First-principles data

formula & case & theory & remark & result \\
\hline
Ru(0001) precovered with one monolayer of H in threefold fcc hollows & reaction Ru(EtCp)2 → C14H17Ru* + H* (by C-H scission; Ru(EtCp)2 = bis(ethylcyclopentadienyl)ruthenium), 1.01 nm² of surface per supercell & r2SCAN+rVV10 & not checked against measurements & reaction energy (from the separated reactants to the adsorbed products) 0.66 eV \\
reaction Mo(CH3NCH2)(N(CH3)2)3* → Mo(N(CH3)2)3* + CH3NCH2* on Mo(111) & - & optB88-vdW//rev-vdW-DF2 & this method puts whole depositions too far uphill & reaction energy (each species adsorbed separately) -2.38 eV \\
splitting of surface-bound BN into adsorbed boron and nitrogen atoms on Ir(111) & - & RPBE//rev-vdW-DF2 & not checked against measurements & reaction energy (each species adsorbed separately) -0.35 eV \\
elementary step SiCl3CH3* + * → SiCl2CH3* + Cl* on tetragonal MoSi2(112) with Si termination & - & rev-vdW-DF2 & not checked against measurements & reaction energy (each species adsorbed separately) -1.26 eV \\